Simulation summary

Formula & Space group & Case & Functional & Result \\
\hline
Zr$_{2}$GePS$_{2}$ (001) & P-4m2 & - & the study of adsorption in HSE06+D4 (starting from r²SCAN's structures) & H adsorption energy (HSE06+D4) 0.76 eV; ΔE$_{ads}$(CO) at the HSE06-D4 level -0.47 eV; HSE06+D4 adsorption energy difference ΔE_H* − ΔE_CO* 1.23 eV \\
Ba$_{19}$Se$_{21}$ (-213) & P-1 & - & the study of adsorption in HSE06+D4 (starting from r²SCAN+rVV10's structures) & H adsorption energy (HSE06+D4) 0.48 eV \\
Cu$_{10}$Ge$_{3}$ (11-4) & C2/m & - & the study of adsorption in HSE06+D4 (starting from r²SCAN's structures) & H adsorption energy (HSE06+D4) -0.42 eV; S adsorption energy (HSE06+D4) -1.26 eV; ΔE_H* − ΔE_S* at the HSE06-D4 level 0.84 eV \\
GaZnCuNi (110) & F-43m & - & the study of adsorption in HSE06+D4 (starting from r²SCAN's structures) & H adsorption energy (HSE06+D4) -0.36 eV \\
AlLiGeTe$_{4}$ (100) & I-4 & slab: large & the study of adsorption in HSE06+D4 (starting from r²SCAN+rVV10's structures) & H adsorption energy (HSE06+D4) -0.23 eV \\
Sc12Hf11WN24 & P-3m1 & (01-12) surface & the study of adsorption in HSE06+D4 (starting from r²SCAN's structures) & H adsorption energy (HSE06+D4) -0.96 eV; N adsorption energy (HSE06+D4) -0.88 eV; ΔE_H* − ΔE_N* at the HSE06-D4 level -0.08 eV \\
Hf$_{3}$ScN$_{4}$ (10-10) & P-3m1 & - & the study of adsorption in HSE06+D4 (starting from r²SCAN's structures) & H adsorption energy (HSE06+D4) -1.11 eV; N adsorption energy (HSE06+D4) -0.69 eV; ΔE_H* − ΔE_N* at the HSE06-D4 level -0.42 eV \\
Hf$_{3}$Sc$_{2}$C$_{2}$N$_{3}$ (001) & I4/mmm & - & the study of adsorption in HSE06+D4 (starting from r²SCAN's structures) & H adsorption energy (HSE06+D4) 0.10 eV \\